Computed values

crystal	symmetry	method	result	measured
sodium aluminate	I-42d	r²SCAN	density 2.82 g/cm³; cohesive energy 5.39 eV/atom	NaAlO2 (β, Pna21): density = 2.74 g/cm³
LiTaO<sub>2</sub>	P6<sub>3</sub>/mmc	r²SCAN	bulk modulus 176 GPa	-
AlSBr	Pmmn	rev-vdW-DF2	magnetic moment 0.00 μB per atom	-
Sc<sub>2</sub>SnS<sub>4</sub>	P2/m	r²SCAN	volume 23.1 Å³ per atom	-